DFT results

| Formula | Method | Remark | Result |
|---|---|---|---|
| Ga adatom on W(100) | r2SCAN+rVV10 | the slab's magnetism may be an artefact | shortest distance to an W atom at the transition state of the lowest-barrier hop 2.56 Å; height above the topmost atom of the clean surface at the saddle point of the lowest-barrier hop 1.82 Å; Bader charge at the saddle point of the lowest-barrier hop -0.09 e; unsigned Hirshfeld spin moment of the adatom in the transition state for the easiest hop 0.00 Bohr magnetons |
| lone B adatom on W-terminated WC(0001) with nothing else adsorbed | r2SCAN+rVV10 | - | shortest distance to an W atom at the most stable adsorption site 2.07 Å; adatom height at the lowest-energy site, relative to the outermost atom of the clean surface 1.34 Å; Bader charge at the lowest-energy site -0.70 e; adatom local spin magnetic moment, magnitude, by Hirshfeld analysis at the energetically most favorable site 0.00 Bohr magnetons |
| single Mo adatom on the Cu(100) surface whose outermost layer is one-quarter W | PBEsol | a lower site may have been missed; probably depends on the cell's size; the added element's arrangement is assumed | shortest distance to an W atom at the transition state of the lowest-barrier hop 2.18 Å; height above the topmost atom of the clean surface at the saddle point of the lowest-barrier hop 1.42 Å; Bader charge at the saddle point of the lowest-barrier hop 0.25 e; unsigned Hirshfeld spin moment of the adatom in the transition state for the easiest hop 0.00 Bohr magnetons |